[DFT-PBEsol] Pd3Tl2SeS (space group R3m): bulk modulus K = 69 GPa
[SevenNet-l3i5 (machine-learned potential)] Zr3CoSi2 (space group Pnma): bulk modulus K = 140 GPa
[PET-OMat-S (machine-learned potential)] W2Ir3Co3 (space group P-6m2): bulk modulus K = 297 GPa
[DFT (LDA)] BaCa3O4 (space group Pm-3m): bulk modulus K = 110 GPa
[SevenNet-0 (machine-learned potential)] Hf6VZn5 (space group Cmmm): bulk modulus K = 122 GPa
[DFT-PBEsol] ScCoBN (space group P4/nmm): bulk modulus K = 228 GPa
[PET-MAD-S 1.6 (machine-learned potential)] Zr3SiN (space group Cmcm): bulk modulus K = 140 GPa
[DFT-PBEsol] LiCa5Zn5Sn (space group Imm2): bulk modulus K = 36 GPa